## LiFeAs in P4/nmm, #129, (100) surface, thickness t = 5.7 Å
DFT (PBE) results
average nearest-neighbor distance: 2.425 angstrom
film thickness measured between the outermost atomic centers: 3.954 angstrom
closest atom–atom distance: 2.305 angstrom

## fct CoPt, (101) surface, thickness t = 13.1 Å
DFT (PBE) results
average nearest-neighbor distance: 2.585 angstrom
film thickness measured between the outermost atomic centers: 10.93 angstrom
closest atom–atom distance: 2.523 angstrom

## ordered CdS0.5Se0.5 in P3m1, #156, (11-20) surface, thickness t = 8.6 Å
DFT (PBE) results
average nearest-neighbor distance: 2.539 angstrom
film thickness measured between the outermost atomic centers: 7.017 angstrom
closest atom–atom distance: 2.475 angstrom

## FePd in P63/mmc, (10-10) surface, 9.3 Å film
DFT (PBEsol) results
average nearest-neighbor distance: 2.532 angstrom
film thickness measured between the outermost atomic centers: 8.319 angstrom
closest atom–atom distance: 2.483 angstrom

## ZrTiSi2 in Pmn21, (100) surface, 3.7 Å film
DFT (PBEsol) results
average nearest-neighbor distance: 2.504 angstrom
film thickness measured between the outermost atomic centers: 2.087 angstrom
closest atom–atom distance: 2.391 angstrom

## CuNbO3 in R-3c, #167, (11-20) surface, thickness t = 5.1 Å
DFT (PBEsol) results
average nearest-neighbor distance: 1.862 angstrom
film thickness measured between the outermost atomic centers: 4.670 angstrom
closest atom–atom distance: 1.798 angstrom

## NbC, thin film exposing the (001) face, thickness of about 11 Å, with substitution of the outermost Nb by Hf
DFT (PBE) results
average nearest-neighbor distance: 2.208 angstrom
thickness between the outermost atoms: 9.059 angstrom
distance from a substituted site to the nearest host atom in the film: 2.192 angstrom

## eta-TiNi3 in P63/mmc, #194, (0001) surface, thickness t = 10.4 Å
DFT (PBE) results
average nearest-neighbor distance: 2.483 angstrom
film thickness measured between the outermost atomic centers: 8.268 angstrom
closest atom–atom distance: 2.456 angstrom